amorphous In-Ga-Zn oxide (In:Ga:Zn = 2:1:3), O atom (bonded to 2 In and 1 Ga; 2.86 Å from the defect) at an O vacancy holding two H (charge 0; as two H on metals; the missing O was bonded to 3 In and 1 Zn; nearest metals In at 2.0 Å, In at 2.1 Å, Zn at 2.5 Å, In at 2.6 Å and Zn at 3.2 Å)
functional: r2SCAN
remark: not checked against measurements; a learned potential made the glass; with the core hole its sign may differ
initial-state O 1s binding-energy shift (relative to its element's mean in the defect-free film): 0.18 eV
initial-state O 1s binding-energy shift (relative to the same atom without the defect): -0.11 eV

amorphous In-Ga-Zn oxide (In:Ga:Zn = 3:2:1), O atom (bonded to 3 In and 1 Ga; 3.17 Å from the defect) at an O vacancy (charge +2; the missing O was bonded to 1 In and 2 Ga; nearest metals In at 2.2 Å, Ga at 2.4 Å, Ga at 3.2 Å, In at 3.7 Å and Ga at 3.8 Å)
functional: r2SCAN
remark: not checked against measurements; a learned potential made the glass; without the cell's charged background, about 0.2 eV higher per unit of positive charge; with the core hole its sign may differ
initial-state O 1s binding-energy shift (relative to its element's mean in the defect-free film): 0.61 eV
initial-state O 1s binding-energy shift (relative to the same atom without the defect): 0.03 eV

amorphous InGaZnO_x (In/Ga/Zn molar ratio 2/3/1), O atom (bonded to 3 Ga and 1 Zn; to 2 Ga and 1 Zn without the defect; 2.94 Å from the defect) at an O vacancy with one H 2.5 Å away (charge -1; as H on metal; the missing O was bonded to 2 Ga and 1 Zn; the metals nearest to the vacant site are Ga at 1.4 Å, Zn at 1.6 Å, Ga at 2.9 Å, Ga at 3.4 Å and Zn at 3.4 Å)
functional: r2SCAN
remark: not checked against measurements; a learned potential made the glass; metals trap two of the electrons, and in HSE06 such forms are almost never as stable as charge +1; without the cell's charged background, about 0.2 eV higher per unit of positive charge; with the core hole its sign may differ
initial-state O 1s binding-energy shift (relative to its element's mean in the defect-free film): 0.85 eV
initial-state O 1s binding-energy shift (relative to the same atom without the defect): 0.81 eV

amorphous InGaZnO_x (In/Ga/Zn molar ratio 3/1/1), O atom (bonded to 3 In and 1 Zn; 2.51 Å from the defect) at an O vacancy with one H 2.2 Å away (charge -1; as H on metal; the missing O was bonded to 4 In; the metals nearest to the vacant site are In at 1.8 Å, In at 2.0 Å, In at 2.4 Å, In at 2.6 Å and In at 3.7 Å)
functional: r2SCAN
remark: not checked against measurements; a learned potential made the glass; it may ionize in a larger cell; metals trap two of the electrons, and in HSE06 such forms are almost never as stable as charge +1; without the cell's charged background, about 0.2 eV higher per unit of positive charge; with the core hole its sign may differ
initial-state O 1s binding-energy shift (relative to its element's mean in the defect-free film): -0.25 eV
initial-state O 1s binding-energy shift (relative to the same atom without the defect): -0.10 eV

Ga-Zn-O in the amorphous phase (Ga:Zn at. ratio 2:1), O atom (bonded to 2 Ga and 1 Zn; 2.62 Å from the defect) at an O vacancy holding one H (charge -1; as H on metal; the missing O was bonded to 2 Ga and 1 Zn; nearest metals Ga at 1.4 Å, Zn at 1.8 Å, Ga at 2.2 Å, Ga at 3.1 Å and Ga at 3.2 Å)
functional: r2SCAN
remark: not checked against measurements; a learned potential made the glass; metals trap two of the electrons; without the cell's charged background, about 0.2 eV higher per unit of positive charge; with the core hole its sign may differ
initial-state O 1s binding-energy shift (relative to its element's mean in the defect-free film): 0.03 eV
initial-state O 1s binding-energy shift (relative to the same atom without the defect): 0.03 eV

In-Ga-O in the amorphous phase (In:Ga at. ratio 1:5), O atom (bonded to 3 Ga; 2.46 Å from the defect) at interstitial H (charge +1; as a hydroxyl; nearest metals Ga at 2.4 Å, Ga at 2.5 Å, Ga at 2.6 Å, Ga at 3.0 Å and Ga at 3.4 Å)
functional: r2SCAN
remark: not checked against measurements; a learned potential made the glass; without the cell's charged background, about 0.2 eV higher per unit of positive charge; with the core hole its sign may differ
initial-state O 1s binding-energy shift (relative to its element's mean in the defect-free film): 0.54 eV
initial-state O 1s binding-energy shift (relative to the same atom without the defect): 0.15 eV

Ga-Zn-O in the amorphous phase (Ga:Zn at. ratio 1:1), O atom (bonded to 2 Ga and 2 Zn; 3.98 Å from the defect) at an O vacancy with one H 2.8 Å away (charge -1; as H on metal; the missing O was bonded to 2 Ga and 1 Zn; the metals nearest to the vacant site are Ga at 1.5 Å, Zn at 1.9 Å, Ga at 2.1 Å, Zn at 3.3 Å and Ga at 3.4 Å)
functional: r2SCAN
remark: not checked against measurements; a learned potential made the glass; metals trap two of the electrons; without the cell's charged background, about 0.2 eV higher per unit of positive charge; with the core hole its sign may differ
initial-state O 1s binding-energy shift (relative to its element's mean in the defect-free film): -0.44 eV
initial-state O 1s binding-energy shift (relative to the same atom without the defect): -0.01 eV

amorphous In-Zn oxide (In:Zn = 5:1), O atom (bonded to 3 In and 1 Zn; 3.10 Å from the defect) at an O vacancy (charge 0; the missing O was bonded to 3 In; nearest metals In at 1.6 Å, In at 1.7 Å, In at 2.0 Å and In at 3.8 Å)
functional: r2SCAN
remark: not checked against measurements; a learned potential made the glass; with the core hole its sign may differ
initial-state O 1s binding-energy shift (relative to its element's mean in the defect-free film): 0.31 eV
initial-state O 1s binding-energy shift (relative to the same atom without the defect): 0.15 eV